DFT results

At the DFT-PBEsol level, SnGeHf2Br12 [C2/m] (remark: doubtful: it includes the strain energy of another functional's geometry) shows a mixing energy relative to SnHfBr6 and GeHfBr6 in the C2/m structure of 0.678 meV atom⁻¹.